Calculated properties

one F atom replacing one O atom in amorphous In-Ga-Zn oxide (In:Ga:Zn atomic ratio 2:1:3) was studied in DD-PBE0 (remark: a learned potential made the glass; not checked against measurements; some of its traps are shallow in r2SCAN, and may ionise in a larger cell), where its σ of ε(+1/-1) over sites equals 0.34 eV. Within HSE06 (relaxed in HSE06), missing oxygen atom in amorphous In-Ga oxide with an In-to-Ga atomic ratio of 2:1 (remark: a learned potential made the glass; not checked against measurements; the RPA puts such levels lower in energy; leaves out sites that trap nothing; some of its traps are shallow in r2SCAN, and may ionise in a larger cell) is found to have a σ of ε(+2/0) over sites of 0.32 eV, a σ[ε(+2/0)] over sites, any downhill hops included for each charge state of 0.28 eV and a site-to-site standard deviation of the ε(+2/0) charge-transition level, both charge states at the same site of 0.35 eV. Within DD-PBE0, chlorine substituting for oxygen in amorphous indium gallium oxide with In:Ga = 3:1 (remark: a learned potential made the glass; not checked against measurements; some sites trap no further electrons; some of its traps are shallow in r2SCAN, and may ionise in a larger cell) is found to have a σ of ε(+1/-1) over sites of 0.41 eV. Within r²SCAN, an O vacancy holding two H in amorphous In-Ga-Zn oxide (In:Ga:Zn = 3:2:1) (remark: a learned potential made the glass; not checked against measurements; the RPA puts such levels lower in energy) is found to have a σ of ε(+2/0) over sites of 0.19 eV and a σ[ε(+2/0)] over sites, any downhill hops included for each charge state of 0.24 eV. V_O defect in amorphous InGaZnO₄ generated with a cooling rate of 3 K/ps was studied in HISS (remark: a learned potential made the glass; not checked against measurements; leaves out sites that trap nothing; some of its traps are shallow in r2SCAN, and may ionise in a larger cell), where its σ of ε(+2/0) over sites equals 0.47 eV, its σ[ε(+2/0)] over sites, any downhill hops included for each charge state equals 0.35 eV and its site-to-site standard deviation of the ε(+2/0) charge-transition level, both charge states at the same site equals 0.41 eV. Within HSE06 (relaxed in HSE06), H_O in a-InGaO (In:Ga = 1:5) (remark: a learned potential made the glass; not checked against measurements; the RPA puts such levels lower in energy; some of its traps are shallow in r2SCAN, and may ionise in a larger cell) is found to have a σ of ε(+1/-1) over sites of 0.26 eV and a σ[ε(+1/-1)] over sites, any downhill hops included for each charge state of 0.29 eV.